First-principles data

LDA gives ordered Sn$_{0.5}$Si$_{0.5}$O$_{2}$ (Cmmm) (ε$_{biax}$ = -1.5% in the (001) plane) a strain energy of 6.137 meV/atom and a mean in-plane stress (negative in compression) of -6.815 GPa.
AM05 gives InLiPtZr (F$\bar{4}$3m) (ε$_{biax}$ = +2% in the (001) plane) a strain energy of 7.642 meV/atom and a mean in-plane stress (negative in compression) of 3.573 GPa.